First-principles data

With PET-OMAD-S+D3(BJ) (machine-learned potential), we obtain for Li2ZnBr2Cl2 (Cmm2) an arithmetic mean of the Voigt and Reuss shear moduli of 8.04 GPa, a Young's modulus E in the Hill approximation of 21.31 GPa, a maximum zone-centre phonon frequency ω_max of the modelled cell of 398.8 cm-1, a formation energy referenced to the P-42m phases of Li2ZnBr4 and Li2ZnCl4 of 0.267 meV/atom, a ν_VRH of 0.326 and a polycrystalline P-wave velocity of 3.107 km s⁻¹.

With PET-OMat-S (machine-learned potential), we obtain for Sc3Ru2Pt (Cmmm) an arithmetic mean of the Voigt and Reuss shear moduli of 61.36 GPa, a Young's modulus E in the Hill approximation of 161.2 GPa, a ν_VRH of 0.314, a polycrystalline P-wave velocity of 5.088 km s⁻¹, a transverse sound velocity vt of the polycrystalline aggregate of 2.652 km s⁻¹ and a Debye temperature from elastic constants of 344.4 K.

Calculations on YSc2In3TeS5 (Cm) with DFT (PBEsol) yield an arithmetic mean of the Voigt and Reuss shear moduli of 16.53 GPa, a Young's modulus E in the Hill approximation of 40.87 GPa, a maximum zone-centre phonon frequency ω_max of the modelled cell of 301.0 cm-1, a ν_VRH of 0.236, a polycrystalline P-wave velocity of 3.245 km s⁻¹ and a transverse sound velocity vt of the polycrystalline aggregate of 1.908 km s⁻¹.

Calculations on RbOsF6 (R-3m) with MACE-MPA-0 (machine-learned potential) yield an arithmetic mean of the Voigt and Reuss shear moduli of 6.13 GPa, a Young's modulus E in the Hill approximation of 14.07 GPa, an elastic modulus C11 of 35.28 GPa, an elastic modulus C12 of 13.48 GPa, an elastic modulus C13 of -0.32 GPa and an elastic modulus C33 of 2.64 GPa.

Calculations on GaAl2N3 (C222) with r2SCAN meta-GGA yield an arithmetic mean of the Voigt and Reuss shear moduli of 124.8 GPa, a Young's modulus E in the Hill approximation of 311.7 GPa, a ν_VRH of 0.248, an empirical Vickers hardness estimate of 18.85 GPa and a polycrystalline P-wave velocity of 9.344 km s⁻¹.

With HISS, we obtain for LiAgO (Cmmm) an arithmetic mean of the Voigt and Reuss shear moduli of 41.61 GPa, a Young's modulus E in the Hill approximation of 107.4 GPa, a maximum zone-centre phonon frequency ω_max of the modelled cell of 627.3 cm-1, a ν_VRH of 0.290, a polycrystalline P-wave velocity of 4.860 km s⁻¹ and a transverse sound velocity vt of the polycrystalline aggregate of 2.643 km s⁻¹.

With PET-OMAD-S (machine-learned potential), we obtain for ordered Hg0.5Zn0.5S (I-42d) an arithmetic mean of the Voigt and Reuss shear moduli of 23.85 GPa, a Young's modulus E in the Hill approximation of 63.98 GPa, an elastic modulus C11 of 86.18 GPa, an elastic modulus C12 of 58.62 GPa, an elastic modulus C13 of 57.73 GPa and an elastic modulus C33 of 84.09 GPa.

With PET-OMat-S (machine-learned potential), we obtain for Mg2Hg2S3Se (P3m1) an arithmetic mean of the Voigt and Reuss shear moduli of 16.89 GPa, a Young's modulus E in the Hill approximation of 45.41 GPa, an elastic modulus C11 of 72.26 GPa, an elastic modulus C12 of 40.26 GPa, an elastic modulus C13 of 33.52 GPa and an elastic modulus C33 of 79.33 GPa.

With PET-OMat-S+D3(BJ) (machine-learned potential), we obtain for In3GaTe2Se2 (Cm) an arithmetic mean of the Voigt and Reuss shear moduli of 12.80 GPa, a Young's modulus E in the Hill approximation of 32.61 GPa and a ν_VRH of 0.274.

Calculations on Cu2ZnSiS2Te2 (Fmm2) with PET-MAD-S 1.6+D3(BJ) (machine-learned potential) yield an arithmetic mean of the Voigt and Reuss shear moduli of 30.03 GPa, a Young's modulus E in the Hill approximation of 78.74 GPa, a ν_VRH of 0.311, a polycrystalline P-wave velocity of 4.596 km s⁻¹, a transverse sound velocity vt of the polycrystalline aggregate of 2.407 km s⁻¹ and a Debye temperature from elastic constants of 287.7 K.

As measured, Cd0.2Hg0.8Te (alloy, F-43m) has a Young's modulus of 48.1 GPa (single crystal, (111) face, Bridgman-grown). Calculations on ordered Cd0.2Hg0.8Te (R3m) with DFT (PBEsol) yield an arithmetic mean of the Voigt and Reuss shear moduli of 14.00 GPa, a Young's modulus E in the Hill approximation of 37.78 GPa, an elastic modulus C11 of 65.14 GPa, an elastic modulus C12 of 32.73 GPa, an elastic modulus C13 of 28.05 GPa and an elastic modulus C33 of 68.78 GPa.

Calculations on Mg3HfZr2Ir3Al3 (Imm2) with PET-OMAD-S (machine-learned potential) yield an arithmetic mean of the Voigt and Reuss shear moduli of 48.56 GPa, a Young's modulus E in the Hill approximation of 130.7 GPa, a maximum zone-centre phonon frequency ω_max of the modelled cell of 357.4 cm-1, a formation energy referenced to the F-43m phases of MgZrIrAl and MgHfIrAl of -0.956 meV/atom, a ν_VRH of 0.346 and a polycrystalline P-wave velocity of 4.726 km s⁻¹.

With DFT (PBEsol), we obtain for Rb2SrSnTe4 (I-42m) an arithmetic mean of the Voigt and Reuss shear moduli of 5.01 GPa, a Young's modulus E in the Hill approximation of 13.63 GPa, an elastic modulus C11 of 29.53 GPa, an elastic modulus C12 of 5.14 GPa and an elastic modulus C13 of 9.59 GPa.

With PET-OMat-S (machine-learned potential), we obtain for BaZnIn2Ge (Imm2) an arithmetic mean of the Voigt and Reuss shear moduli of 12.82 GPa, a Young's modulus E in the Hill approximation of 34.47 GPa, a ν_VRH of 0.345, a polycrystalline P-wave velocity of 2.962 km s⁻¹, a transverse sound velocity vt of the polycrystalline aggregate of 1.441 km s⁻¹ and a Debye temperature from elastic constants of 160.3 K.

With CHGNet 0.3.0 (machine-learned potential), we obtain for LuScV2O8 (I-4m2) an arithmetic mean of the Voigt and Reuss shear moduli of 36.06 GPa, a Young's modulus E in the Hill approximation of 99.32 GPa, an elastic modulus C11 of 211.6 GPa, an elastic modulus C12 of 77.69 GPa, an elastic modulus C13 of 98.35 GPa and an elastic modulus C33 of 248.7 GPa.

Calculations on Hf4Ta2Nb2SiGe3 (C2) with PET-OMat-S (machine-learned potential) yield an arithmetic mean of the Voigt and Reuss shear moduli of 71.89 GPa, a Young's modulus E in the Hill approximation of 187.1 GPa, a maximum zone-centre phonon frequency ω_max of the modelled cell of 339.5 cm-1, a formation energy referenced to the Immm phases of Hf2TaNbGe2 and Hf2TaNbSi2 of 0.99 meV/atom, a ν_VRH of 0.301 and a polycrystalline P-wave velocity of 4.710 km s⁻¹.

With DFT (PBEsol), we obtain for K2NaLiSSe (Pmm2) an arithmetic mean of the Voigt and Reuss shear moduli of 13.93 GPa, a Young's modulus E in the Hill approximation of 35.42 GPa, a ν_VRH of 0.271, a polycrystalline P-wave velocity of 4.258 km s⁻¹ and a transverse sound velocity vt of the polycrystalline aggregate of 2.387 km s⁻¹.

With SevenNet-l3i5 (machine-learned potential), we obtain for ordered HgS0.2Se0.8 (I4/mmm) an arithmetic mean of the Voigt and Reuss shear moduli of 14.77 GPa, a Young's modulus E in the Hill approximation of 40.67 GPa, an elastic modulus C11 of 79.04 GPa, an elastic modulus C12 of 42.52 GPa, an elastic modulus C13 of 46.60 GPa and an elastic modulus C33 of 65.92 GPa.

With r2SCAN meta-GGA, we obtain for Fe4RuIrAl6 (I4/mmm) (remark: doubtful) an arithmetic mean of the Voigt and Reuss shear moduli of 42.64 GPa, a Young's modulus E in the Hill approximation of 117.1 GPa, a maximum zone-centre phonon frequency ω_max of the modelled cell of 401.4 cm-1, a ν_VRH of 0.373, a polycrystalline P-wave velocity of 5.337 km s⁻¹ and a transverse sound velocity vt of the polycrystalline aggregate of 2.398 km s⁻¹.

Calculations on YTlSTe (R3m) with PET-MAD-S 1.6 (machine-learned potential) yield an arithmetic mean of the Voigt and Reuss shear moduli of 14.70 GPa, a Young's modulus E in the Hill approximation of 37.89 GPa, an elastic modulus C11 of 66.11 GPa, an elastic modulus C12 of 19.51 GPa, an elastic modulus C13 of 16.12 GPa and an elastic modulus C33 of 41.27 GPa.

Calculations on LiNi2IO6 (R3) with SevenNet-0 (machine-learned potential) yield an arithmetic mean of the Voigt and Reuss shear moduli of 40.24 GPa, a Young's modulus E in the Hill approximation of 102.4 GPa, an elastic modulus C11 of 157.8 GPa, an elastic modulus C12 of 59.71 GPa, an elastic modulus C13 of 27.91 GPa and an elastic modulus C33 of 136.2 GPa.

Calculations on Ag3SbTe3 (R3c) with DFT (PBEsol) yield an arithmetic mean of the Voigt and Reuss shear moduli of 13.24 GPa, a Young's modulus E in the Hill approximation of 35.87 GPa, an elastic modulus C11 of 62.50 GPa, an elastic modulus C12 of 40.19 GPa and an elastic modulus C13 of 27.60 GPa.

With r2SCAN meta-GGA, we obtain for CaAgO2 (C2/m) an arithmetic mean of the Voigt and Reuss shear moduli of 47.55 GPa, a Young's modulus E in the Hill approximation of 124.2 GPa, a ν_VRH of 0.305, a polycrystalline P-wave velocity of 5.509 km s⁻¹, a transverse sound velocity vt of the polycrystalline aggregate of 2.916 km s⁻¹ and a Debye temperature from elastic constants of 409.0 K.

With PET-MAD-S 1.6 (machine-learned potential), we obtain for PbCd2SSe2 (P-3m1) an arithmetic mean of the Voigt and Reuss shear moduli of 26.25 GPa, a Young's modulus E in the Hill approximation of 69.11 GPa, an elastic modulus C11 of 93.82 GPa, an elastic modulus C12 of 46.44 GPa, an elastic modulus C13 of 46.61 GPa and an elastic modulus C33 of 97.26 GPa.

With MACE-MPA-0 (machine-learned potential), we obtain for KTlS (P3m1) an arithmetic mean of the Voigt and Reuss shear moduli of 7.12 GPa, a Young's modulus E in the Hill approximation of 18.66 GPa, an elastic modulus C11 of 26.42 GPa, an elastic modulus C12 of 9.12 GPa, an elastic modulus C13 of 12.26 GPa and an elastic modulus C33 of 29.11 GPa.

With SevenNet-0 (machine-learned potential), we obtain for Na2Ga2OSe3 (C2) an arithmetic mean of the Voigt and Reuss shear moduli of 11.56 GPa, a Young's modulus E in the Hill approximation of 30.96 GPa, a ν_VRH of 0.339, a polycrystalline P-wave velocity of 3.478 km s⁻¹, a transverse sound velocity vt of the polycrystalline aggregate of 1.718 km s⁻¹ and a Debye temperature from elastic constants of 201.2 K.

Calculations on Cd3Hg3S2Se4 (P1) with Stillinger-Weber (force field) yield an arithmetic mean of the Voigt and Reuss shear moduli of 26.87 GPa, a Young's modulus E in the Hill approximation of 69.49 GPa, a maximum zone-centre phonon frequency ω_max of the modelled cell of 352.2 cm-1, a formation energy referenced to the Cc phases of Cd3SSe2 and Hg3SSe2 of 1.445 meV/atom, a ν_VRH of 0.293 and a polycrystalline P-wave velocity of 3.679 km s⁻¹.

With MACE-MPA-0 (machine-learned potential), we obtain for MnCuPt8 (P4/m) (remark: not the ground state) an arithmetic mean of the Voigt and Reuss shear moduli of 65.95 GPa, a Young's modulus E in the Hill approximation of 180.0 GPa, a maximum zone-centre phonon frequency ω_max of the modelled cell of 186.4 cm-1, a formation energy referenced to the I4/m phases of CuPt4 and MnPt4 of 4.839 meV/atom, a ν_VRH of 0.365 and a polycrystalline P-wave velocity of 4.104 km s⁻¹.

With PET-OMAD-S (machine-learned potential), we obtain for SrMgSn2Al (I-4m2) an arithmetic mean of the Voigt and Reuss shear moduli of 16.20 GPa, a Young's modulus E in the Hill approximation of 42.77 GPa, an elastic modulus C11 of 68.16 GPa, an elastic modulus C12 of 25.43 GPa, an elastic modulus C13 of 26.81 GPa and an elastic modulus C33 of 62.49 GPa.

Calculations on SrCaAu2 (Amm2) with PET-OMat-S (machine-learned potential) yield an arithmetic mean of the Voigt and Reuss shear moduli of 17.81 GPa, a Young's modulus E in the Hill approximation of 46.71 GPa, a ν_VRH of 0.311, a polycrystalline P-wave velocity of 2.903 km s⁻¹, a transverse sound velocity vt of the polycrystalline aggregate of 1.519 km s⁻¹ and a Debye temperature from elastic constants of 166.5 K.

Calculations on La4SnP (P4/mmm) with PET-MAD-S 1.6 (machine-learned potential) yield an arithmetic mean of the Voigt and Reuss shear moduli of 9.13 GPa, a Young's modulus E in the Hill approximation of 25.90 GPa, an elastic modulus C11 of 69.50 GPa, an elastic modulus C12 of 52.42 GPa, an elastic modulus C13 of 39.67 GPa and an elastic modulus C33 of 76.66 GPa.

With DFT (PBEsol), we obtain for NaYIn2Cl6 (R3) an arithmetic mean of the Voigt and Reuss shear moduli of 5.77 GPa, a Young's modulus E in the Hill approximation of 15.56 GPa, an elastic modulus C11 of 29.96 GPa, an elastic modulus C12 of 20.72 GPa and an elastic modulus C13 of 12.36 GPa.